RPBE on rescaled PBEsol geometries predicts that an unsupported (0001) film with a thickness of 1.19 nm, made of Co (P63/mmc) (slab of 6 atomic layers, ordered F adlayer (9.6 atoms/nm²) on the top surface, 300 K, transport along [11-20]) (remark: not checked against measurements) has a ballistic conductance normalised to width of 13.2 G₀/nm, a ballistic conductance per unit cross-sectional area of 0.840 ×10¹⁵ S/m², a ballistic conductance per area normalized to the bulk value of 0.789, a bulk-normalized conductivity (CRTA, same τ as bulk) of 0.704 and a majority-spin ballistic conductance fraction G_maj/(G_maj + G_min) of 44 %. PBEsol on rescaled r2SCAN geometries predicts that an unsupported (112) film with a thickness of 1.09 nm, made of NbP (I41md) (10 atomic planes, asymmetric terminations, Nb-terminated upper surface with an ordered array of 3.4 Cl adatoms per nm², 300 K, current parallel to [1-10]) (remark: not checked against measurements; functionals differ widely on its moments) has a G_ball/W (ΔE_F = -0.2 eV) of 1.68 G₀/nm, a G_ball/W (ΔE_F = -0.1 eV) of 2.26 G₀/nm, a G_ball/W (ΔE_F = +0.1 eV) of 3.53 G₀/nm and a G_ball/W (ΔE_F = +0.2 eV) of 3.79 G₀/nm. r²SCAN gives a free-standing 0.72 nm thick (100) film of Nb3Al (Pm-3n) (5 atomic layers, both faces Al/Nb-terminated, 300 K, current along the more conductive in-plane <100> axis) (remark: not checked against measurements; magnetic here, unlike the bulk, perhaps spuriously; functionals differ widely on its moments) a G_ball/W (ΔE_F = -0.2 eV) of 6.95 G₀/nm, a G_ball/W (ΔE_F = -0.1 eV) of 6.87 G₀/nm, a G_ball/W (ΔE_F = +0.1 eV) of 3.65 G₀/nm and a G_ball/W (ΔE_F = +0.2 eV) of 3.07 G₀/nm. PBEsol on rescaled r2SCAN geometries predicts that an unsupported (111) film with a thickness of 0.76 nm, made of CoSi (P213) (top surface Co-terminated (cut 0.71 Å above the next Si layer), bottom surface different, 12 atomic layers, ordered O coverage of 3 nm⁻² on top only, 300 K, I ∥ [1-21]) (remark: not checked against measurements; functionals differ widely on its moments; another spin state competes) has a ballistic conductance normalised to width of 2.60 G₀/nm, a ballistic conductance per unit cross-sectional area of 0.265 ×10¹⁵ S/m², a ballistic conductance per area normalized to the bulk value of 3.45, a bulk-normalized conductivity (CRTA, same τ as bulk) of 2.12, a majority-spin ballistic conductance fraction G_maj/(G_maj + G_min) of 45 % and a ballistic conductance normalized to the clean-film value in the same crystallographic direction of 0.931. PBEsol on rescaled r2SCAN geometries gives an unsupported (10-10) film with a thickness of 0.79 nm, made of NbSi2 (P6222) (11 atomic planes, both surfaces truncated at the Si plane 0.66 Å above the next Si plane, current in the [1-210] direction at 300 K) (remark: not checked against measurements) a G_ball/W (ΔE_F = -0.2 eV) of 3.92 G₀/nm, a G_ball/W (ΔE_F = -0.1 eV) of 2.60 G₀/nm, a G_ball/W (ΔE_F = +0.1 eV) of 2.25 G₀/nm and a G_ball/W (ΔE_F = +0.2 eV) of 2.35 G₀/nm. RPBE on rescaled r2SCAN geometries predicts that a free-standing 2.27 nm thick (110) film of MoSi2 (I4/mmm) (10 atomic layers, 300 K, current along [1-1-1]) (remark: not checked against measurements) has a ballistic conductance normalised to width of 7.52 G₀/nm, a ballistic conductance per unit cross-sectional area of 0.255 ×10¹⁵ S/m², a ballistic conductance per area normalized to the bulk value of 1.76 and a bulk-normalized conductivity (CRTA, same τ as bulk) of 1.05. r²SCAN predicts that an unsupported (110) film with a thickness of 0.95 nm, made of AlSc (Pm-3m) (4 atomic layers thick, [1-10] transport direction, T = 300 K) (remark: not checked against measurements) has a ballistic conductance normalised to width of 4.86 G₀/nm, a ballistic conductance per unit cross-sectional area of 0.394 ×10¹⁵ S/m², a ballistic conductance per area normalized to the bulk value of 1.02 and a bulk-normalized conductivity (CRTA, same τ as bulk) of 0.668. RPBE on rescaled r2SCAN geometries predicts that an unsupported (111) film with a thickness of 0.39 nm, made of TaC (Fm-3m) (3 atomic layers, Ta-terminated on both sides, T = 300 K, transport along [1-21]) (remark: not checked against measurements) has a ballistic conductance normalised to width of 4.82 G₀/nm, a ballistic conductance per unit cross-sectional area of 0.959 ×10¹⁵ S/m², a ballistic conductance per area normalized to the bulk value of 0.879 and a bulk-normalized conductivity (CRTA, same τ as bulk) of 0.322. PBEsol + non-self-consistent spin-orbit coupling on rescaled r2SCAN geometries gives a free-standing 0.42 nm thick (10-11) film of Re (P63/mmc) (4 atomic layers, both faces Re-terminated and cut 0.35 Å above the next layer, 300 K, current along [11-2-3]) (remark: not checked against measurements; very sensitive to the Fermi level) a G_ball/W (ΔE_F = -0.2 eV) of 5.12 G₀/nm, a G_ball/W (ΔE_F = -0.1 eV) of 4.66 G₀/nm, a G_ball/W (ΔE_F = +0.1 eV) of 3.03 G₀/nm and a G_ball/W (ΔE_F = +0.2 eV) of 4.47 G₀/nm. PBEsol on rescaled r2SCAN geometries predicts that a free-standing 2.95 nm thick (110) film of WSi2 (I4/mmm) (13 atomic layers, 300 K, current along [1-1-1]) (remark: not checked against measurements) has a ballistic conductance normalised to width of 10.0 G₀/nm, a ballistic conductance per unit cross-sectional area of 0.262 ×10¹⁵ S/m², a ballistic conductance per area normalized to the bulk value of 1.57 and a bulk-normalized conductivity (CRTA, same τ as bulk) of 0.854. RPBE on rescaled r2SCAN geometries predicts that a free-standing 0.62 nm thick (010) film of TiSi2 (Fddd) (with a the shortest axis and c the longest, 9 atomic layers, both faces Si-terminated and cut 0.72 Å above the next Ti layer, with 4.9 F atoms/nm² adsorbed in an ordered layer on the top face, 300 K, current along [100]) (remark: not checked against measurements) has a G_ball/W (ΔE_F = -0.2 eV) of 2.99 G₀/nm, a G_ball/W (ΔE_F = -0.1 eV) of 2.44 G₀/nm, a G_ball/W (ΔE_F = +0.1 eV) of 2.75 G₀/nm and a G_ball/W (ΔE_F = +0.2 eV) of 3.53 G₀/nm. PBEsol + non-self-consistent spin-orbit coupling on rescaled r2SCAN geometries gives an unsupported (100) film with a thickness of 0.69 nm, made of NbAs (I41md) (slab of 4 atomic layers, ordered F adlayer (2.4 atoms/nm²) on the top surface, 300 K, transport along [001]) (remark: not checked against measurements; a slightly lower magnetic state may exist) a ballistic conductance normalised to width of 1.91 G₀/nm, a ballistic conductance per unit cross-sectional area of 0.216 ×10¹⁵ S/m², a ballistic conductance per area normalized to the bulk value of 10.7 and a bulk-normalized conductivity (CRTA, same τ as bulk) of 9.23.